{"formula": "RuCoNi (100) surface", "sg": "C2/m", "case": "15.7 Å film", "xc": "DFT (PBEsol)", "surface energy [J/m²]": 2.72}
{"formula": "MoRh2Co (100) surface", "sg": "I4/mmm", "case": "3.8 Å film", "xc": "DFT (PBEsol)", "surface energy [J/m²]": 2.93}
{"formula": "Ca3Cu2O5 (010) surface", "sg": "Immm", "case": "3.8 Å film", "xc": "r²SCAN+D4", "surface energy [J/m²]": 1.43}
{"formula": "V5Cr", "sg": "Cmmm", "case": "(100) surface, 8.3 Å film", "xc": "r2SCAN meta-GGA", "surface energy [J/m²]": 2.75}
{"formula": "AuCu4 (010) surface", "sg": "Immm", "case": "7.1 Å film", "measured": "Cu0.8Au0.2 (alloy): mean surface energy 1.16 J/m² (1123 K)", "xc": "BEEF-vdW", "remark": "doubtful: it includes the strain energy of another functional's geometry", "surface energy [J/m²]": 1.26}
{"formula": "Cu3Sn", "sg": "P63/mmc", "case": "(10-10) surface, 4.8 Å film", "xc": "HSE06 hybrid DFT", "remark": "doubtful: it includes the strain energy of another functional's geometry", "surface energy [J/m²]": 0.83}
{"formula": "Cs3Rb2AuBi2 (10-10) surface", "sg": "R-3m", "case": "5.5 Å film", "xc": "DFT (PBEsol)", "surface energy [J/m²]": 0.23}
{"formula": "PtNi2Cu3 (11-20) surface", "sg": "P-6m2", "case": "6.4 Å film", "xc": "HISS", "remark": "doubtful: it includes the strain energy of another functional's geometry", "surface energy [J/m²]": 0.71}
{"formula": "ZnVO3", "sg": "Pnma", "case": "(100) surface, 5.1 Å film", "xc": "DFT (PBEsol)", "surface energy [J/m²]": 1.02}
{"formula": "SrCuMnSe3 (010) surface", "sg": "P21/m", "case": "5.9 Å film", "xc": "HSE06 hybrid DFT", "remark": "doubtful: it includes the strain energy of another functional's geometry", "surface energy [J/m²]": 0.50}
{"formula": "TaMo5 (10-10) surface", "sg": "P-3m1", "case": "7.7 Å film", "xc": "DFT (PBEsol)", "surface energy [J/m²]": 3.37}
{"formula": "PtAuAg2 (11-20) surface", "sg": "P-6m2", "case": "5.6 Å film", "xc": "EAM (force field)", "surface energy [J/m²]": 1.43}
{"formula": "Rb2KAs (11-20) surface", "sg": "P63/mmc", "case": "14.6 Å film", "xc": "DFT (PBEsol)", "surface energy [J/m²]": 0.26}
{"formula": "D022 TaNi3 (100) surface", "case": "7.2 Å film", "xc": "vdW-DF2", "remark": "doubtful: it includes the strain energy of another functional's geometry", "surface energy [J/m²]": 2.14}
{"formula": "Y4RuNi3 (110) surface", "sg": "P4/mmm", "case": "7.1 Å film", "xc": "HSE06 hybrid DFT", "remark": "doubtful: it includes the strain energy of another functional's geometry", "surface energy [J/m²]": 1.38}
{"formula": "Y2CuGa (110) surface", "sg": "P4/mmm", "case": "4.9 Å film", "xc": "r²SCAN+SOC", "surface energy [J/m²]": 1.14}
{"formula": "Pb2CdSeTe2", "sg": "Imm2", "case": "(010) surface, 12.4 Å film", "xc": "r²SCAN+SOC", "remark": "doubtful: it includes the strain energy of another functional's geometry", "surface energy [J/m²]": 0.14}
{"formula": "zinc-blende CdSe", "sg": "F-43m", "case": "(110) surface, 8.6 Å film", "xc": "r²SCAN+rVV10", "remark": "doubtful: it includes the strain energy of another functional's geometry", "surface energy [J/m²]": 0.45}
{"formula": "Ba2HfS2Se2 (100) surface", "sg": "I4/mmm", "case": "9.8 Å film", "xc": "DFT (PBEsol)", "surface energy [J/m²]": 0.52}
{"formula": "SrZnIn2Sn (100) surface", "sg": "I4mm", "case": "7.1 Å film", "xc": "PET-OMat-S (machine-learned potential)", "surface energy [J/m²]": 0.45}
{"formula": "Ca6ZnAl (100) surface", "sg": "I4/mmm", "case": "13.2 Å film", "xc": "DFT (PBEsol)", "surface energy [J/m²]": 0.61}
{"formula": "La2AgCu (100) surface", "sg": "Pmn21", "case": "7.0 Å film", "xc": "HISS+SOC", "remark": "doubtful: it includes the strain energy of another functional's geometry", "surface energy [J/m²]": 0.92}
{"formula": "Nb2NiAs (010) surface", "sg": "P21/m", "case": "3.6 Å film", "xc": "DFT (PBEsol)", "surface energy [J/m²]": 2.32}
{"formula": "ScZrP2 (11-20) surface", "sg": "R-3m", "case": "7.4 Å film", "xc": "r2SCAN meta-GGA", "surface energy [J/m²]": 1.66}